Computed values

[rev-vdW-DF2] Ru occupying a single Al vacancy 2.7 Å below the γ-TiAl(110) surface with Al termination, indices of the four-atom cell: height of Ru above the clean surface's top atoms = -2.78 Å, displacement of Ru from the lattice site = 0.05 Å, distance from Ru to the nearest Al = 2.74 Å, distance from Ru to the nearest Ti = 2.77 Å, Bader charge of Ru = -2.22 e, largest displacement of a host atom = 0.07 Å